DFT results

| Formula | Space group | Case | Functional | Remark | Result |
|---|---|---|---|---|---|
| HfZrAsP | P-6m2 | S substituting for P, 1 in 8 | r2SCAN+SOC | - | density of states N(E) averaged over approximately E$_{F}$ ± 0.4 eV 0.277 states/eV per atom |
| ScHf$_{6}$N$_{8}$ | Fm$\bar{3}$m, No. 225 | neutral oxygen in an interstitial position (O$_{\mathrm{i}}$), periodic cell with 30 atoms | HSE | - | density of states N(E) averaged over approximately E$_{F}$ ± 0.4 eV 0.117 states/eV per atom |
| Fe$_{4}$CoAl$_{2}$ | R$\bar{3}$m, No. 166 | - | HSE | doubtful: it includes the strain energy of another functional's geometry | ΔH$_{f}$ -0.10 eV/atom |
| In$_{6}$GaAlN$_{8}$ | Cm, No. 8 | neutral nitrogen vacancy (V$_{\mathrm{N}}$) (site 4 of 8), 32-atom supercell, referenced to the pure elements | r²SCAN | - | formation energy E$_{f}$ 2.42 eV |
| (11$\bar{2}$0)-oriented CdHgO$_{2}$ surface | R$\bar{3}$m, No. 166 | film 7.0 angstroms in thickness | TPSS | - | ionization potential (IP) 5.41 eV |
| InGaSTe | P$\bar{3}$m1, No. 164 | atomically thin sheet, 2L | LDA | - | EA 4.83 eV |
| TiAlCu$_{3}$ | R3m, No. 160 | - | MACE-MPA-0 (machine-learned potential) | - | V/N 13.6 Å³/atom |
| PtAu$_{3}$ | P$\bar{6}$m2, No. 187 | platinum-site silver (Ag$_{\mathrm{Pt}}$), 1 out of 9 | SevenNet-l3i5 (machine-learned potential) | - | substitutional energy 0.10 eV |